Simulation summary

compound & space group & system & functional & remark & result \\
\hline
BiScO3 & R3c & interstitial H & DD-RSH-CAM & - & (-1/+1) CTL above the VBM 3.90 eV; (-1/+1) CTL below the CBM 0.97 eV \\
BaBPO5 & P3221 & interstitial H & HSE & - & (-1/+1) CTL above the VBM 4.14 eV; (-1/+1) CTL below the CBM 3.39 eV \\
BaZn$_2$(PO$_4$)$_2$ & P2$_1$/c, No. 14 & K$_\text{Ba}$ defect & HSE & further charges may be stable & (-1/0) CTL above the VBM 0.70 eV; (-1/0) CTL below the CBM 5.42 eV \\
ZnAlSbTe & R3m & interstitial H & r2SCAN+rVV10 with HSE06 band edges & - & (-1/+1) CTL above the VBM 0.83 eV; (-1/+1) CTL below the CBM 1.22 eV \\
2H-WSe$_2$ & P6$_3$/mmc, No. 194 & As$_\text{i}$ defect & DD-RSH-CAM & - & (0/+2) CTL above the VBM 0.12 eV; (0/+2) CTL below the CBM 1.39 eV; (-1/0) CTL above the VBM 0.52 eV; (-1/0) CTL below the CBM 0.99 eV \\
beryllium cadmium tin arsenide (BeCdSn$_2$As$_4$) & I$\bar{4}$, No. 82 & C$_\text{As}$ defect & DD-RSH-CAM & - & (-1/0) CTL above the VBM 0.02 eV; (-1/0) CTL below the CBM 0.84 eV \\
zinc phosphide (ZnP$_4$) & P4$_1$2$_1$2, No. 92 & C$_\text{P}$ defect, Wyckoff position 8b at (0.07, 0.68, 0.8) & r2SCAN with HSE06 band edges & further charges may be stable & (-1/0) CTL above the VBM 0.55 eV; (-1/0) CTL below the CBM 1.00 eV \\
strontium beryllium oxide (SrBe$_3$O$_4$) & P$\bar{6}$2c, No. 190 & V$_\text{O}$ defect, Wyckoff position 2d (2/3, 1/3, 0.25) & DD-RSH-CAM & further charges may be stable & (+1/+2) CTL above the VBM 4.73 eV; (+1/+2) CTL below the CBM 2.98 eV; (0/+1) CTL above the VBM 5.57 eV; (0/+1) CTL below the CBM 2.14 eV \\
Cu$_2$HgSiSe$_2$S$_2$ & Fmm2, No. 42 & N$_\text{Se}$ defect & DD-RSH-CAM & further charges may be stable & (-1/0) CTL above the VBM 0.93 eV; (-1/0) CTL below the CBM 0.77 eV \\
8H-SiC & P63mc & interstitial C & r2SCAN with HSE06 band edges & - & (+1/+2) CTL above the VBM 1.07 eV; (+1/+2) CTL below the CBM 1.59 eV \\
Ag$_2$AlBSe$_4$ & I$\bar{4}$, No. 82 & V$_\text{Ag}$ defect, 2c position, (x, y, z) = (0, 0.5, 0.25) & r2SCAN with HSE06 band edges & - & (-1/0) CTL above the VBM 0.12 eV; (-1/0) CTL below the CBM 2.24 eV \\
K$_2$Zn(H$_2$P$_2$O$_7$)$_2$·2H$_2$O & P$\bar{1}$, No. 2 & O$_\text{i}$ defect & r2SCAN with HSE06 band edges & - & (+1/+2) CTL above the VBM 0.90 eV; (+1/+2) CTL below the CBM 6.23 eV; (0/+1) CTL above the VBM 1.88 eV; (0/+1) CTL below the CBM 5.25 eV; (-1/0) CTL above the VBM 2.89 eV; (-1/0) CTL below the CBM 4.24 eV \\